Calculated properties

In-Ga-O in the amorphous phase (In:Ga at. ratio 1:1), O atom (bonded to 3 In at 2.06 to 2.14 Å), pristine, quenched model 8
functional: r²SCAN with semicore states
remark: such values missed their lab check; a learned potential made the glass
C_Q(¹⁷O): 6.02 MHz

In-Ga-O in the amorphous phase (In:Ga at. ratio 1:2), O atom (bonded to 1 In and 2 Ga at 1.91 to 2.17 Å), pristine, quenched model 8
functional: LAK on r²SCAN geometries
remark: such values missed their lab check; a learned potential made the glass
C_Q(¹⁷O): 4.92 MHz

Ga-Zn-O in the amorphous phase (Ga:Zn at. ratio 2:1), O atom (bonded to 2 Ga and 1 Zn at 1.81 to 1.95 Å), pristine, quenched model 4
functional: LAK on r²SCAN geometries
remark: such values missed their lab check; a learned potential made the glass
C_Q(¹⁷O): 5.92 MHz

amorphous multicomponent oxide with In, Ga and Zn cations in a mole ratio of 2:1:1, O atom (bonded to 1 In, 1 Ga and 1 Zn; 1.80 Å from the defect) at interstitial H (charge +1; as a hydroxyl; nearest metals Zn at 2.5 Å, In at 2.5 Å, Ga at 2.7 Å, In at 2.7 Å and In at 2.9 Å)
functional: LAK on r²SCAN geometries
remark: such values missed their lab check; a learned potential made the glass; includes a lasting rearrangement of the glass
C_Q(¹⁷O): 4.37 MHz

amorphous multicomponent oxide with In, Ga and Zn cations in a mole ratio of 10:1:1, O atom (bonded to 3 In; to 2 In and 1 Ga without the defect; 3.82 Å from the defect) at interstitial H (charge +1; as a hydroxyl; nearest metals In at 2.5 Å, In at 2.6 Å, In at 2.6 Å, In at 2.8 Å and In at 3.1 Å)
functional: r²SCAN
remark: such values missed their lab check; a learned potential made the glass; includes a lasting rearrangement of the glass
C_Q(¹⁷O): -5.18 MHz
EFG asymmetry parameter η: 0.89

amorphous multicomponent oxide with In, Ga and Zn cations in a mole ratio of 1:4:1, O atom (bonded to 3 Ga; 3.19 Å from the defect) at an O vacancy holding one H (charge -1; as H on metal; the missing O was bonded to 1 In and 2 Ga; nearest metals In at 1.8 Å, Ga at 1.8 Å, Ga at 2.4 Å, Ga at 3.2 Å and Ga at 3.3 Å)
functional: LAK on r²SCAN geometries
remark: such values missed their lab check; a learned potential made the glass; metals trap two of the electrons, and in HSE06 such forms are almost never as stable as charge +1
C_Q(¹⁷O): 3.39 MHz

amorphous In-Ga-Zn oxide (In:Ga:Zn = 2:1:2), O atom (bonded to 2 In, 1 Ga and 1 Zn at 2.00 to 2.43 Å), defect-free, quenched sample 6
functional: LAK on r²SCAN geometries
remark: such values missed their lab check; a learned potential made the glass
C_Q(¹⁷O): -3.40 MHz

amorphous multicomponent oxide with In, Ga and Zn cations in a mole ratio of 1:3:6, O atom (bonded to 2 Ga and 1 Zn at 1.82 to 1.98 Å), pristine, quenched model 7
functional: r²SCAN with semicore states
remark: such values missed their lab check; a learned potential made the glass
C_Q(¹⁷O): 5.50 MHz

amorphous multicomponent oxide with In, Ga and Zn cations in a mole ratio of 4:2:3, O atom (bonded to 2 In and 1 Zn; 3.70 Å from the defect) at an O vacancy (charge +2; the missing O was bonded to 4 In; nearest metals In at 2.3 Å, In at 2.5 Å, In at 2.6 Å, Zn at 3.2 Å and In at 3.4 Å)
functional: LAK on r²SCAN geometries
remark: such values missed their lab check; a learned potential made the glass
C_Q(¹⁷O): 4.56 MHz

In-Ga-O in the amorphous phase (In:Ga at. ratio 2:1), O atom (bonded to 3 In and 1 Ga at 2.04 to 2.35 Å), pristine, quenched model 4
functional: LAK on r²SCAN geometries
remark: such values missed their lab check; a learned potential made the glass
C_Q(¹⁷O): -1.62 MHz

amorphous multicomponent oxide with In, Ga and Zn cations in a mole ratio of 1:3:2, O atom (of a hydroxyl; neighbours Ga at 1.95 Å (which has 4 O), Zn at 2.00 Å (5 O), Zn at 2.22 Å (4 O); H at 1.003 Å; 1.0 Å from the defect) at interstitial H (charge +1; as a hydroxyl; nearest metals Ga at 2.3 Å, Zn at 2.4 Å, Zn at 2.5 Å, Zn at 2.7 Å and Ga at 2.9 Å)
functional: r²SCAN
remark: such values missed their lab check; a learned potential made the glass; includes a lasting rearrangement of the glass; the sign means little, as η is near 1
C_Q(¹⁷O): -3.49 MHz
EFG asymmetry parameter η: 0.88

In-Ga-O in the amorphous phase (In:Ga at. ratio 1:5), O atom (bonded to 1 In and 2 Ga; 3.13 Å from the defect) at interstitial H (charge +1; as a hydroxyl; nearest metals Ga at 2.5 Å, Ga at 2.6 Å, In at 2.7 Å, Ga at 3.2 Å and Ga at 3.4 Å)
functional: LAK on r²SCAN geometries
remark: such values missed their lab check; a learned potential made the glass; includes a lasting rearrangement of the glass
C_Q(¹⁷O): 6.03 MHz

amorphous multicomponent oxide with In, Ga and Zn cations in a mole ratio of 2:1:3, O atom (bonded to 3 Zn; 2.85 Å from the defect) at an O vacancy holding one H (charge +1; as H on metal; the missing O was bonded to 2 In and 2 Zn; nearest metals Zn at 1.8 Å, In at 2.0 Å, In at 2.5 Å, Zn at 2.7 Å and In at 3.5 Å)
functional: LAK on r²SCAN geometries
remark: such values missed their lab check; a learned potential made the glass
C_Q(¹⁷O): -3.18 MHz

Ga-Zn-O in the amorphous phase (Ga:Zn at. ratio 5:1), O atom (bonded to 2 Ga and 1 Zn; 3.15 Å from the defect) at interstitial H (charge -1; as a hydroxyl; nearest metals Ga at 2.2 Å, Zn at 2.5 Å, Ga at 2.5 Å, Ga at 2.7 Å and Ga at 3.1 Å)
functional: HSE06 on r²SCAN geometries
remark: such values missed their lab check; a learned potential made the glass; metals trap two of the electrons; includes a lasting rearrangement of the glass
C_Q(¹⁷O): 4.95 MHz

In-Zn-O in the amorphous phase (In:Zn at. ratio 1:5), O atom (bonded to 4 Zn at 1.94 to 2.02 Å) (the lower in coupling of 2 such), pristine, quenched model 4
functional: LAK on r²SCAN geometries
remark: such values missed their lab check; a learned potential made the glass
C_Q(¹⁷O): -1.47 MHz

In-Zn-O in the amorphous phase (In:Zn at. ratio 1:1), O atom (bonded to 4 In at 2.09 to 2.32 Å), pristine, quenched model 5
functional: r²SCAN with semicore states
remark: such values missed their lab check; a learned potential made the glass
C_Q(¹⁷O): 2.62 MHz

amorphous multicomponent oxide with In, Ga and Zn cations in a mole ratio of 1:1:2, O atom (bonded to 2 In and 2 Zn; 2.65 Å from the defect) at interstitial H (charge +1; as a hydroxyl; nearest metals Ga at 2.5 Å, Zn at 2.6 Å, Ga at 2.7 Å, In at 2.7 Å and In at 2.8 Å)
functional: LAK on r²SCAN geometries
remark: such values missed their lab check; a learned potential made the glass; includes a lasting rearrangement of the glass
C_Q(¹⁷O): 1.64 MHz

In-Zn-O in the amorphous phase (In:Zn at. ratio 5:1), O atom (bonded to 4 In at 2.11 to 2.28 Å), pristine, quenched model 5
functional: r²SCAN with semicore states
remark: such values missed their lab check; a learned potential made the glass
C_Q(¹⁷O): 1.88 MHz

amorphous multicomponent oxide with In, Ga and Zn cations in a mole ratio of 4:1:1, O atom (bonded to 1 In, 1 Ga and 1 Zn; to 2 In, 1 Ga and 1 Zn without the defect; 2.86 Å from the defect) at an O vacancy (charge +2; the missing O was bonded to 2 In and 1 Ga; nearest metals In at 2.5 Å, Ga at 2.6 Å, In at 2.6 Å, In at 3.2 Å and In at 3.5 Å)
functional: r²SCAN
remark: such values missed their lab check; a learned potential made the glass; the sign means little, as η is near 1
C_Q(¹⁷O): -4.26 MHz
EFG asymmetry parameter η: 0.95

Ga-Zn-O in the amorphous phase (Ga:Zn at. ratio 1:1), O atom (bonded to 1 Ga and 2 Zn; 2.43 Å from the defect) at interstitial H (charge -1; as H on metal; nearest metals Zn at 1.6 Å, Zn at 1.8 Å, Ga at 2.9 Å, Zn at 3.2 Å and Zn at 3.3 Å)
functional: LAK on r²SCAN geometries
remark: such values missed their lab check; a learned potential made the glass; usually not the lowest form at this charge
C_Q(¹⁷O): 4.18 MHz

amorphous In-Zn oxide (In:Zn = 2:1), O atom (bonded to 2 In and 2 Zn; 3.90 Å from the defect) at an O vacancy holding one H (charge -1; as H on metal; the missing O was bonded to 3 In; nearest metals In at 1.9 Å, In at 2.0 Å, In at 2.7 Å, Zn at 3.0 Å and Zn at 3.1 Å)
functional: LAK on r²SCAN geometries
remark: such values missed their lab check; a learned potential made the glass; it may ionize in a larger cell; metals trap two of the electrons, and in HSE06 such forms are almost never as stable as charge +1
C_Q(¹⁷O): 1.78 MHz

amorphous multicomponent oxide with In, Ga and Zn cations in a mole ratio of 2:3:1, O atom (bonded to 1 In, 1 Ga and 1 Zn at 1.81 to 2.06 Å), pristine, quenched model 7
functional: LAK on r²SCAN geometries
remark: such values missed their lab check; a learned potential made the glass
C_Q(¹⁷O): 4.68 MHz

In-Ga-O in the amorphous phase (In:Ga at. ratio 3:1), O atom (bonded to 4 In at 2.10 to 2.27 Å), pristine, quenched model 8
functional: r²SCAN with semicore states
remark: such values missed their lab check; a learned potential made the glass
C_Q(¹⁷O): 2.06 MHz

amorphous In-Ga-Zn oxide (In:Ga:Zn = 1:2:1), O atom (bonded to 1 In and 3 Zn; 3.51 Å from the defect) at an O vacancy holding one H (charge +1; as H on metal; the missing O was bonded to 1 In, 1 Ga and 1 Zn; nearest metals Ga at 1.8 Å, Zn at 2.3 Å, In at 2.6 Å, Ga at 3.2 Å and Zn at 3.3 Å)
functional: HSE06 on r²SCAN geometries
remark: such values missed their lab check; a learned potential made the glass
C_Q(¹⁷O): 3.41 MHz

In-Zn-O in the amorphous phase (In:Zn at. ratio 1:2), O atom (bonded to 4 Zn; 2.94 Å from the defect) at an O vacancy (charge 0; the missing O was bonded to 2 In and 2 Zn; nearest metals In at 1.7 Å, Zn at 2.1 Å, Zn at 2.4 Å, In at 2.6 Å and Zn at 3.2 Å)
functional: LAK on r²SCAN geometries
remark: such values missed their lab check; a learned potential made the glass; it may ionize in a larger cell
C_Q(¹⁷O): 2.15 MHz

Ga-Zn-O in the amorphous phase (Ga:Zn at. ratio 1:2), O atom (bonded to 1 Ga and 2 Zn at 1.82 to 1.94 Å), pristine, quenched model 3
functional: r²SCAN with semicore states
remark: such values missed their lab check; a learned potential made the glass
C_Q(¹⁷O): 3.28 MHz

amorphous InGaZnO₄ quenched at 270 K/ps, O atom (bonded to 2 Ga and 1 Zn; 2.90 Å from the defect) at an O vacancy with one H 2.1 Å away (charge -1; as H on metal; the missing O was bonded to 1 Ga and 3 Zn; the metals nearest to the vacant site are Ga at 1.7 Å, Zn at 1.8 Å, Zn at 2.0 Å, Zn at 2.6 Å and Zn at 2.7 Å)
functional: HSE06 on r²SCAN geometries
remark: such values missed their lab check; a learned potential made the glass; it may ionize in a larger cell; metals trap two of the electrons, and in HSE06 such forms are almost never as stable as charge +1; includes a lasting rearrangement of the glass
C_Q(¹⁷O): 5.15 MHz

Ga-Zn-O in the amorphous phase (Ga:Zn at. ratio 1:5), O atom (of a hydroxyl; neighbours Zn at 2.00 Å (which has 3 O), Zn at 2.10 Å (4 O), Zn at 2.20 Å (5 O); H at 0.990 Å; 0.99 Å from the defect) at interstitial H (charge -1; as a hydroxyl; nearest metals Zn at 2.3 Å, Zn at 2.4 Å, Zn at 2.6 Å, Ga at 2.6 Å and Zn at 2.6 Å)
functional: LAK on r²SCAN geometries
remark: such values missed their lab check; a learned potential made the glass; metals trap two of the electrons, and in HSE06 such forms are almost never as stable as charge +1; includes a lasting rearrangement of the glass
C_Q(¹⁷O): -4.29 MHz
EFG asymmetry parameter η: 0.64

amorphous multicomponent oxide with In, Ga and Zn cations in a mole ratio of 5:1:3, O atom (bonded to 2 In and 1 Ga at 1.85 to 2.20 Å), pristine, quenched model 5
functional: r²SCAN with semicore states
remark: such values missed their lab check; a learned potential made the glass
C_Q(¹⁷O): 4.34 MHz

amorphous multicomponent oxide with In, Ga and Zn cations in a mole ratio of 3:1:2, O atom (bonded to 1 In, 1 Ga and 1 Zn; 2.93 Å from the defect) at an O vacancy with one H 4.4 Å away (charge -1; as H on metal; the missing O was bonded to 3 In; the metals nearest to the vacant site are In at 1.5 Å, In at 2.2 Å, Ga at 2.5 Å, In at 2.7 Å and In at 3.5 Å)
functional: HSE06 on r²SCAN geometries
remark: such values missed their lab check; a learned potential made the glass; it may ionize in a larger cell; metals trap two of the electrons, and in HSE06 such forms are almost never as stable as charge +1; includes a lasting rearrangement of the glass; the sign means little, as η is near 1
C_Q(¹⁷O): -3.77 MHz

amorphous multicomponent oxide with In, Ga and Zn cations in a mole ratio of 1:1:4, O atom (bonded to 1 In and 3 Zn; 3.03 Å from the defect) at an O vacancy with one H 3.6 Å away (charge -1; as H on metal; the missing O was bonded to 2 In and 2 Zn; the metals nearest to the vacant site are In at 1.8 Å, In at 2.1 Å, Zn at 2.3 Å, Zn at 2.4 Å and In at 3.5 Å)
functional: HSE06 on r²SCAN geometries
remark: such values missed their lab check; a learned potential made the glass; it may ionize in a larger cell; metals trap two of the electrons, and in HSE06 such forms are almost never as stable as charge +1; the sign means little, as η is near 1
C_Q(¹⁷O): -2.03 MHz

am-In₂O₃, O atom (bonded to 3 In; 3.12 Å from the defect) at interstitial H (charge +1; as a hydroxyl; nearest metals In at 2.5 Å, In at 2.6 Å, In at 2.6 Å, In at 3.0 Å and In at 3.4 Å)
functional: HSE06 on r²SCAN geometries
remark: such values missed their lab check; a learned potential made the glass
C_Q(¹⁷O): -5.58 MHz